Simulation summary

- realgar (As4S4) (P21/c), interstitial H: the study of a defect (r²SCAN+rVV10, against HSE06's band edges) ΔEf of the defect at midgap under optimal growth conditions for its formation 1.66 eV
- Nb₇S₈ (#156): r²SCAN volumetric mass density 5.93 g/cm^3, E_hull (compound itself excluded from the hull) 54 meV/atom, E_coh 5.75 eV per atom, density of states at the Fermi level 0.56 per eV per atom